Calculations on La3AgAl3Ge2 (No. 189) with DFT (PBEsol) yield a softest optical mode frequency at q = 0 (negative if unstable) of 64.12 cm^-1, a basal-plane resistivity due to electron-phonon scattering at room temperature of 96.94 μΩ-cm, a c-axis electron-phonon resistivity at room temperature of 191.7 μΩ-cm, an EPC constant λ of 0.793 and a conduction-electron mean free path at room temperature of 2.807 nm. With r2SCAN meta-GGA, we obtain for RbKHgP (No. 186) a softest optical mode frequency at q = 0 (negative if unstable) of -34.83 cm^-1. With r2SCAN meta-GGA, we obtain for SiSnO4 (No. 65) a mass density of 5.923 g cm⁻³, an average distance from each atom to its closest neighbor of 1.833 Å, a unit-cell parameter a of 6.250 Å, a lattice constant b of 6.422 Å, a c of 2.945 Å and a mean bond length between the Si site and its 6 nearest neighbours of 1.826 Å. With DFT (PBEsol), we obtain for Co2FeSi (Fm-3m) (remark: without LO-TO splitting) an ω_max(Γ) of 329 cm^-1.